{"compound": "hydroxylated monoclinic HfO2 (-111) facet with 2.3 terminal OH and 2.3 μ-OH groups per nm²", "system": "surface O atom (bonded to Hf, and to Hf of the adsorbate; level with the adsorbate-free surface's top heavy atom) beside the adsorbed product of the step O-H* + O-HfI3* → (O)2HfI2* + HI (earlier: HfI4 binds at O-H and loses I as HI), coverage 0.76 per nm²", "method": "PBEsol ΔSCF on r2SCAN+rVV10 geometries", "remark": "its lab check passed, but had no case like this; the product may have lower forms", "binding energy E_b of the oxygen 1s level with respect to the vacuum level of the surface without adsorbates (calibrated to one measured line) [eV]": 534.73, "oxygen 1s core-electron binding energy shift (ΔCEBE) from the same level in the substrate [eV]": -0.62}